Formula, Symmetry, System, Method, Remark, Result
wurtzite ZnS, P63mc, (11-20) slab, DFT-r2SCAN, "on (11−20), next to S and Zn", barrier to splitting adsorbed H2 in r2SCAN 1.18 eV; barrier to splitting gaseous H2 in r2SCAN 1.126 eV; energy of H2's fragments side by side in r2SCAN 0.91 eV; transition-state energy for splitting H2 in r2SCAN 1.13 eV
CuIn7Ga8Al16O48, C2, -, DFT-r2SCAN, -, volume 11.5 Å³/atom
Mg(SH)Cl, P63mc, -, r2SCAN+rVV10, -, density 2.09 g/cm³; energy above competing phases 45 meV/atom; cohesive energy 3.42 eV/atom
BaSr3Ti4O12, I4mm, -, "r2SCAN for the defects, against the other code's G0W0 band edges", -, p-type doping limit above G0W0's valence-band top 1.12 eV; n-type doping limit below G0W0's conduction-band bottom -0.98 eV
PbS2 (lead sulfide), I4/mcm, -, a search for surface states (r2SCAN+rVV10), "a narrow gap among heavy atoms, without spin-orbit coupling", calculated reach of empty surface states into the gap 0.00 eV; calculated reach of filled surface states into the gap 0.00 eV; calculated part of the gap that surface states fill 0.00 eV
La4Bi2Te (lanthanum bismuth telluride), I-42d, (2 1 1) slab, DFT-r2SCAN, -, surface energy 0.81 J/m2
BeGa2S4 (beryllium gallium sulfide), I-4, (1 0 3) slab, DFT-PBEsol, -, surface energy 0.71 J/m2
YbPdH3 (ytterbium palladium hydride), Pm-3m, -, DFT-r2SCAN, -, net magnetic moment 0.00 μB/atom
Pd-Ag compound Pd4Ag3, R-3m, (10-17) slab, RPBE, "on (10−17), next to Pd", barrier to splitting gaseous O2 in RPBE 0.11 eV; barrier to splitting adsorbed O2 in RPBE 0.51 eV; transition-state energy for splitting O2 in RPBE 0.112 eV
ScIrSi2 (scandium iridium silicide), Pnma, -, DFT-r2SCAN, -, shear modulus 62 GPa; Young's modulus 163 GPa
LuIn24Al7N32 (lutetium indium aluminum nitride), P1, (1 -1 0) slab, DFT-r2SCAN, -, surface energy 1.56 J/m2
CaAs (calcium arsenide), P-62m, (10-12) slab, r2SCAN+rVV10, -, surface energy 0.94 J/m2